{"compound": "amorphous SiO₂ surface with an OH density of 4.1 nm⁻²", "system": "SiH2I2 adsorbed, supercell area 1.45 nm², p_gas = 10 Pa", "method": "transition-state theory on HSE06-D3(BJ)//r²SCAN+rVV10", "remark": "not checked against measurements; one patch of a glass that a learned potential made; the slab has a lower form", "log10 of the equilibrium fractional coverage of the molecular (non-dissociated) precursor state at 250 °C, ignoring its reactions": -4.4}